Computed values

r²SCAN gives an O atom (bonded to 2 Ga and 1 Zn at 1.82 to 1.97 Å) in amorphous mixed oxide of indium, gallium and zinc in the atomic proportions 1:3:2 (defect-free, quenched sample 6) (remark: such values missed their lab check; a learned potential made the glass) a ¹⁷O quadrupolar coupling constant C_Q of 5.68 MHz and an electric-field-gradient (EFG) asymmetry η of 0.54.
r²SCAN predicts that an O atom (neighbours Zn at 1.96 Å (which has 4 O), In at 2.09 Å (5 O), In at 2.11 Å (7 O); 2.72 Å from the defect) at interstitial H (charge -1; as H on metal; nearest metals In at 1.8 Å, In at 1.9 Å, Zn at 2.7 Å, Zn at 3.0 Å and In at 3.2 Å) in amorphous mixed oxide of indium, gallium and zinc in the atomic proportions 2:1:1 (remark: such values missed their lab check; a learned potential made the glass; usually not the lowest form at this charge) has a ¹⁷O quadrupolar coupling constant C_Q of 2.97 MHz and an electric-field-gradient (EFG) asymmetry η of 0.50.
r²SCAN gives an O atom (bonded to 4 In and 1 Zn; to 3 In and 1 Zn without the defect; 3.74 Å from the defect) at an O vacancy (charge +2; the missing O was bonded to 3 In; nearest metals In at 2.4 Å, In at 2.5 Å, Zn at 2.8 Å, In at 3.2 Å and In at 3.4 Å) in amorphous indium zinc oxide with an atomic In:Zn ratio of 2:1 (remark: such values missed their lab check; a learned potential made the glass; the sign means little, as η is near 1) a ¹⁷O quadrupolar coupling constant C_Q of -1.49 MHz and an electric-field-gradient (EFG) asymmetry η of 0.94.
r²SCAN predicts that an O atom (bonded to 1 Ga and 2 Zn at 1.81 to 2.13 Å) in amorphous Ga-Zn oxide (Ga:Zn = 5:1) (defect-free, quenched sample 5) (remark: such values missed their lab check; a learned potential made the glass) has a ¹⁷O quadrupolar coupling constant C_Q of 4.86 MHz and an electric-field-gradient (EFG) asymmetry η of 0.73.
HSE06 on r2SCAN geometries gives an O atom (bonded to 3 Ga; 3.06 Å from the defect) at an O vacancy (charge 0; the missing O was bonded to 2 Ga and 1 Zn; nearest metals Ga at 1.5 Å, Ga at 1.7 Å, Zn at 2.6 Å, Zn at 3.2 Å and Ga at 3.6 Å) in amorphous gallium zinc oxide with an atomic Ga:Zn ratio of 2:1 (remark: such values missed their lab check; a learned potential made the glass) a ¹⁷O quadrupolar coupling constant C_Q of 6.17 MHz.
LAK on r2SCAN geometries predicts that an O atom (bonded to 1 In, 2 Ga and 1 Zn; 3.32 Å from the defect) at an O vacancy (charge +2; the missing O was bonded to 2 In, 1 Ga and 1 Zn; nearest metals In at 2.5 Å, Zn at 2.5 Å, In at 2.6 Å, Ga at 3.1 Å and Ga at 3.1 Å) in amorphous mixed oxide of indium, gallium and zinc in the atomic proportions 3:2:1 (remark: such values missed their lab check; a learned potential made the glass; the sign means little, as η is near 1) has a ¹⁷O quadrupolar coupling constant C_Q of -2.45 MHz.
r²SCAN predicts that an O atom (bonded to 3 In and 1 Zn at 1.97 to 2.36 Å) in amorphous In-Zn oxide (In:Zn = 5:1) (defect-free, quenched sample 6) (remark: such values missed their lab check; a learned potential made the glass) has a ¹⁷O quadrupolar coupling constant C_Q of 4.19 MHz and an electric-field-gradient (EFG) asymmetry η of 0.61.
HSE06 on r2SCAN geometries gives an O atom (of a hydroxyl; neighbours In at 2.19 Å (which has 6 O), In at 2.20 Å (4 O); H at 0.992 Å; 0.99 Å from the defect) at interstitial H (charge -1; as a hydroxyl; nearest metals In at 2.7 Å, In at 2.8 Å, In at 2.8 Å, In at 3.0 Å and In at 3.0 Å) in amorphous mixed oxide of indium, gallium and zinc in the atomic proportions 10:1:1 (remark: such values missed their lab check; a learned potential made the glass; metals trap two of the electrons, and in HSE06 such forms are almost never as stable as charge +1; includes a lasting rearrangement of the glass; the sign means little, as η is near 1) a ¹⁷O quadrupolar coupling constant C_Q of 5.13 MHz and an electric-field-gradient (EFG) asymmetry η of 0.90.
HSE06 on r2SCAN geometries gives an O atom (bonded to 4 In; 2.92 Å from the defect) at interstitial H (charge +1; as a hydroxyl; nearest metals In at 2.6 Å, In at 2.8 Å, In at 2.8 Å, Ga at 3.3 Å and In at 3.6 Å) in amorphous In-Ga oxide (In:Ga = 2:1) (remark: such values missed their lab check; a learned potential made the glass) a ¹⁷O quadrupolar coupling constant C_Q of 1.55 MHz.
r²SCAN gives an O atom (bonded to 2 In and 1 Ga; 2.87 Å from the defect) at an O vacancy holding one H (charge +1; as H on metal; the missing O was bonded to 1 In and 2 Ga; nearest metals Ga at 1.6 Å, Ga at 2.0 Å, In at 2.5 Å, Ga at 3.3 Å and Ga at 3.6 Å) in amorphous indium gallium oxide with an atomic In:Ga ratio of 1:5 (remark: such values missed their lab check; a learned potential made the glass) a ¹⁷O quadrupolar coupling constant C_Q of 4.68 MHz and an electric-field-gradient (EFG) asymmetry η of 0.76.
HSE06 on r2SCAN geometries predicts that an O atom (bonded to 1 In and 2 Zn; 3.25 Å from the defect) at interstitial H (charge -1; as a hydroxyl; nearest metals Zn at 2.5 Å, Zn at 2.5 Å, In at 2.6 Å, In at 2.9 Å and In at 3.1 Å) in amorphous indium zinc oxide with an atomic In:Zn ratio of 1:1 (remark: such values missed their lab check; a learned potential made the glass; it may ionize in a larger cell; metals trap two of the electrons, and in HSE06 such forms are almost never as stable as charge +1; includes a lasting rearrangement of the glass) has a ¹⁷O quadrupolar coupling constant C_Q of 5.44 MHz.
LAK on r2SCAN geometries predicts that an O atom (bonded to 2 Ga and 1 Zn; 3.39 Å from the defect) at an O vacancy (charge +2; the missing O was bonded to 2 Ga and 1 Zn; nearest metals Ga at 1.6 Å, Ga at 2.0 Å, Zn at 2.0 Å, Zn at 3.0 Å and Zn at 3.4 Å) in amorphous gallium zinc oxide with an atomic Ga:Zn ratio of 1:1 (remark: such values missed their lab check; a learned potential made the glass; includes a lasting rearrangement of the glass; the sign means little, as η is near 1) has a ¹⁷O quadrupolar coupling constant C_Q of 3.96 MHz.